First-principles data

r²SCAN ΔSCF on r²SCAN+rVV10 geometries predicts that a surface O atom (bonded to H and Zn, and to Zn of the adsorbate; donating an H bond to O; 0.5 Å above the adsorbate-free surface's top heavy atom) beside the adsorbed product of the step O-ZnEt* + H2O → O-Zn(OH)* + C2H6 (earlier: ZnEt2 binds at O-H and loses Et as C2H6) on (0001) face of wurtzite-structure ZnO after hydroxylation, carrying 5.6 OH bridges per nm² (coverage 0.92 per nm²) (remark: its lab check passed, but had no case like this; the slab has an unscreened polarization field; the product may have lower forms) has a final-state component of the O 1s CLS (referenced to the substrate line) of 0.99 eV.